crystal & space group & method & remark & result \\
\hline
LiSeH & Ama2 & r²SCAN & - & m_e* 0.47 mₑ \\
YPdAl3 & Pnma & r²SCAN & - & E_f -0.71 eV/atom \\
CuInNi2 & I4/mmm & r²SCAN & - & first-neighbor distance r(Ni–Cu) 2.59 Å; first-neighbor distance r(Ni–In) 2.59 Å \\
Al4Ga2LaPt & P4/mmm & r²SCAN & - & E_f -0.79 eV/atom \\
Br6Cs3Sb & P4_2/m & r2SCAN+rVV10 & - & bandgap pressure coefficient α_P -34.1 meV/GPa; calculated dE_g/d ln V 0.56 eV; calculated direct band gap deformation potential ∂E_g,dir/∂ln V 0.27 eV; K 16.3 GPa \\
AlHfIr2 & I4/mmm & r²SCAN & - & average interband ε₂ between 800 and 2500 nm 5.9 \\
BaCaCu10 & Pmmm & r²SCAN & - & average QTAIM charge of Ba 1.15 e; average QTAIM charge of Ca 1.40 e; average QTAIM charge of Cu -0.26 e \\
AgF6FeNi & P-31c & r2SCAN+U & - & ratio of bulk modulus to shear modulus 3.17; P-wave velocity V_P 4.18 km s⁻¹; shear wave velocity 1.97 km s⁻¹; average sound velocity 2.22 km s⁻¹; Debye temperature (Θ_D) 276 K; κ_ph,min 0.79 W/(m K) \\
SnGe3 & P-4m2 & r²SCAN & - & ε_1 at 633 nm 14; optical dielectric constant (imaginary part, 633 nm) 14 \\
Li4FeNbO6 & C2 & r2SCAN+U & - & total magnetic moment per atom 0.00 μB/atom \\
Co3CrV2 & Cmmm & r²SCAN & - & average Bader volume of V 9.9 Å³; average Bader volume of Cr 11.0 Å³; average Bader volume of Co 13.6 Å³ \\
Bi3GeRh4Sr2 & P-4m2 & r²SCAN & - & Bi 6s PDOS per atom integrated over occupied states 1.7; centroid of the occupied Bi 6s PDOS (E_F = 0) -11.63 eV; Bi 6p PDOS per atom integrated over occupied states 3.5; centroid of the occupied Bi 6p PDOS (E_F = 0) -3.50 eV \\
Rh3Y & P6_3/mmc & r²SCAN & - & bulk modulus K 181 GPa \\
Cr3Mn2NaS8 & R3m & r²SCAN & - & first-neighbor distance r(Mn–S) 2.34 Å; first-neighbor distance r(Cr–S) 2.37 Å; first-neighbor distance r(Na–S) 2.50 Å \\
AuIrLa4 & P2_1/m & r²SCAN & - & imaginary part of the interband dielectric function at 0.5 eV 88; imaginary part of the interband dielectric function at 0.75 eV 55; imaginary part of the interband dielectric function at 1 eV 41; imaginary part of the interband dielectric function at 1.25 eV 34; imaginary part of the interband dielectric function at 1.5 eV 26; imaginary part of the interband dielectric function at 2 eV 14 \\
La5P4Sb & C2/m & HSE & - & bandgap calculated with spin–orbit coupling (SOC) 0.00 eV \\
F6RhSb & Fm-3m & r²SCAN & - & cell volume per atom 17.8 Å³/atom \\
Ba5BiIn2 & I4/mcm & r²SCAN & - & Bi 6s PDOS per atom integrated over occupied states 1.9; centroid of the occupied Bi 6s PDOS (E_F = 0) -10.31 eV; Bi 6p PDOS per atom integrated over occupied states 4.9; centroid of the occupied Bi 6p PDOS (E_F = 0) -1.87 eV \\
RuSi2TiY2 & P-4m2 & HSE & - & calculated energy gap 0.00 eV \\
AgGaGe2Sr & I-4m2 & r²SCAN & - & E_f -0.35 eV/atom \\
V6CoAu & Pm-3 & r²SCAN & - & magnetic moment at the Co site 1.01 μB \\
Nb14WIr & Cmmm & r²SCAN & - & width of the hyperbolic region 0.00 eV; average interband ε₂ between 800 and 2500 nm 42 \\
Ga3Zn2 & P-3m1 & r²SCAN & - & width of the hyperbolic region 0.00 eV; average interband ε₂ between 800 and 2500 nm 56 \\
K5Li2NdF10 & Pnma & HSE & 4f levels left out & calculated energy gap 8.83 eV \\
C14H12O3 & P-1 & r2SCAN+rVV10 & - & average Bader volume of C 10.4 Å³; average Bader volume of H 6.3 Å³; average Bader volume of O 15.4 Å³ \\
C16H12FIO2S & P-1 & HSE & - & calculated minimum vertical gap between the valence and conduction bands 4.23 eV; bandgap calculated with spin–orbit coupling (SOC) 4.22 eV; calculated spin-orbit-corrected direct band-gap energy 4.22 eV \\
Cu6Pd12Te & R-3 & r²SCAN & - & D(E_F) 0.68 per eV per atom \\
Ba3Hf2LaO9 & P-3m1 & r²SCAN & - & first-neighbor distance r(Hf–O) 2.04 Å; first-neighbor distance r(La–O) 2.34 Å; first-neighbor distance r(Ba–O) 3.01 Å \\
GeIrTm & Pnma & r²SCAN & metallic, and in good metals electrons carry most of the heat & ratio of bulk modulus to shear modulus 2.06; P-wave velocity V_P 4.37 km s⁻¹; shear wave velocity 2.37 km s⁻¹; average sound velocity 2.64 km s⁻¹; Debye temperature (Θ_D) 300 K; κ_ph,min 0.74 W/(m K) \\
Bi2MgTe4 & R-3m & r2SCAN+rVV10 & - & bandgap pressure coefficient α_P -207 meV/GPa; calculated dE_g/d ln V 6.26 eV; calculated direct band gap deformation potential ∂E_g,dir/∂ln V 2.84 eV; K 30.2 GPa \\
Tl2AuBr5 & C2/m & r2SCAN+rVV10 & - & average QTAIM charge of Tl 0.68 e; average QTAIM charge of Au 0.51 e; average QTAIM charge of Br -0.38 e \\
GeP2Sc6Se3 & C2/m & r²SCAN & - & average interband ε₂ between 800 and 2500 nm 4.6 \\